Simulation summary

The band of the Si-H stretch of SiH bonded to Ge and two Si (one mode per cell) at the reacting site before the step Si2H6(g) → Si2H5* + H* (at two bonded surface atoms (bare Ge and bare Ge)) on Si(110) surface with all other sites capped by H (slab model with a cell area of 1.3 nm²) was studied in rev-vdW-DF2 (remark: not checked against measurements), where its integrated IR absorption intensity per cell, polarised along the surface normal equals 10 km/mol.